| formula | symmetry | system | functional | remark | ²⁷Al isotropic hyperfine coupling constant [MHz] | b(²⁷Al) = (A∥ − A_iso)/2 [MHz] |
|---|---|---|---|---|---|---|
| α-aluminum oxide | #167 | Al vacancy adjacent to C on the Al site, charge +3, spin 5/2, about C1 symmetry, nucleus: Al with 6 O at 1.83 to 2.00 Å, 1.98 Å from the atom with the most spin | DD-PBE0 on HSE06 geometries | the isotropic part lacks core polarization | -8.07 | 0.09 |
| w-aluminum nitride | - | H interstitial adjacent to O on the N site, charge +1, spin 1/2, about Cs symmetry, nucleus: Al with 3 N at 1.87 to 1.89 Å, 1 H at 1.96 Å and 1 O at 1.98 Å, 1.96 Å from the atom with the most spin, mean of 2 alike | r2SCAN on HSE06 geometries | this charge is never the stable one; the isotropic part lacks core polarization | -23.7 | 1.85 |